| Formula | Space group | Functional | DOS at the Fermi level (SOC included) [per eV per atom] |
|---|---|---|---|
| orthorhombic Au1 Ga3 Pd1 | #71 | r2SCAN meta-GGA | 0.29 |